Calculated properties

Within DFT-r2SCAN, a nitrogen interstitial next to zirconium replacing aluminum in AlN (aluminum nitride) (charge -2, atom: N with 5 Al at 1.94 to 2.05 Å, 1 Zr at 2.12 Å and 3 N at 2.28 to 2.31 Å, part of the defect) is found to have a ground-state partial charge on nitrogen from Bader analysis of -2.24 e and a defect-induced change in the Bader charge on nitrogen of 0.16 e.